Calculated properties

At the r²SCAN molecular dynamics level, one impact of a neutral 50 eV Ar atom on β-Si$_3$N$_4$(0001) surface with 6.0 NH$_2$/nm² and 6.0 NH/nm² (θ = 0°, aim point 0.1 Å from the topmost Si atom, impact parameters 0.52 Å to H at 0.9 Å above the top and 0.98 Å to N at the top, T = 0 K, depth positive below the host's topmost atom and negative above) (remark: one trajectory, not a mean) shows a distance from the projectile to its nearest atom (at 0.8 fs) of 2.97 Å, a distance from the projectile to its nearest atom (at 5 fs) of 2.33 Å, a distance from the projectile to its nearest atom (at 9.2 fs) of 1.73 Å, a distance from the projectile to its nearest atom (at 13.4 fs) of 1.31 Å, a distance from the projectile to its nearest atom (at 17.9 fs) of 1.61 Å and a distance from the projectile to its nearest atom (at 23.2 fs) of 1.89 Å. At the r²SCAN molecular dynamics level, one impact of a neutral 35 eV Ar atom on rearranged form of amorphous Al2O3 with F (incident along the normal, aimed at a point 0.1 Å from the highest Al atom, on a line that passes 0.84 Å from F 1.3 Å above the top and 0.10 Å from Al at the top, slab at 0 K, depths below the host's highest atom, negative above it) (remark: one trajectory, not a mean; a learned potential made the glass) shows a distance from the projectile to its nearest atom (at 1 fs) of 3.23 Å, a distance from the projectile to its nearest atom (at 6 fs) of 2.61 Å, a distance from the projectile to its nearest atom (at 11 fs) of 2.02 Å, a distance from the projectile to its nearest atom (at 16.1 fs) of 1.60 Å, a distance from the projectile to its nearest atom (at 18.2 fs) of 1.56 Å and a distance from the projectile to its nearest atom (at 22.9 fs) of 1.83 Å. At the r²SCAN molecular dynamics level, one impact of a neutral 25 eV Ar atom on hydroxylated m-HfO$_2$($\bar{1}$11) (2.3 terminal + 2.3 bridging OH nm⁻²) after 3.1 nm⁻² OH → Cl exchanges (θ = 0°, aim point 0.1 Å from the topmost Hf atom, impact parameters 1.87 Å to O at the top and 0.10 Å to Hf at 1.0 Å below the top, T = 0 K, depth positive below the host's topmost atom and negative above) (remark: one trajectory, not a mean) shows a distance from the projectile to its nearest atom (at 1.2 fs) of 3.66 Å, a distance from the projectile to its nearest atom (at 7.1 fs) of 3.16 Å, a distance from the projectile to its nearest atom (at 13 fs) of 2.74 Å, a distance from the projectile to its nearest atom (at 18.9 fs) of 2.41 Å, a distance from the projectile to its nearest atom (at 25 fs) of 2.06 Å and a distance from the projectile to its nearest atom (at 32.8 fs) of 1.58 Å. According to r²SCAN molecular dynamics, one impact of a neutral 25 eV Ar atom on α-cristobalite SiO$_2$(101) surface with 4.9 Cl atoms per nm² (incidence ⊥ surface, Cl 1.52 Å off the incident axis at height 1.5 Å, Si 1.48 Å off it at depth 0.5 Å, slab T = 0 K, depth from the top host atom (+ below, − above)) (remark: one trajectory, not a mean) has a distance from the projectile to its nearest atom (at 34 fs) of 2.30 Å, a distance from the projectile to its nearest atom (at 42 fs) of 2.39 Å, a distance from the projectile to its nearest atom (at 58.5 fs) of 2.17 Å, a distance from the projectile to its nearest atom (at 83.8 fs) of 2.19 Å, a distance from the projectile to its nearest atom (at 115.4 fs) of 2.16 Å and a distance from the projectile to its nearest atom (at 198.5 fs) of 2.58 Å. At the r²SCAN molecular dynamics level, one impact of a neutral 50 eV Ar atom on GaN(0001) with three Cl for every four top Ga atoms (normal incidence (polar angle 0°), impact parameter 0.1 Å to the highest atom (Cl), 0.13 Å to Cl 2.1 Å above the top and 0.40 Å to Ga at the top, slab temperature 0 K, depths below the host's topmost atom, negative above) (remark: one trajectory, not a mean) shows a distance from the projectile to its nearest atom (at 42.9 fs) of 2.88 Å, a distance from the projectile to its nearest atom (at 62.2 fs) of 2.89 Å, a distance from the projectile to its nearest atom (at 82.4 fs) of 2.89 Å, a distance from the projectile to its nearest atom (at 103.3 fs) of 3.01 Å and a distance from the projectile to its nearest atom (at 124.3 fs) of 3.40 Å.